First-principles data

| crystal | system | functional | remark | ΔE_FS vs. the neutral site and an isolated H atom [eV] |
|---|---|---|---|---|
| V_O near the a-Al₂O₃/a-SiO₂ interface | 6.1 Å into the amorphous SiO2 from interface 1, total charge 0, reaction: among the atoms of Si-Si + a free H atom, a step that forms Si-H | RPBE | one path at one site in one model; may include a change elsewhere in the stack; not checked against measurements | -3.03 |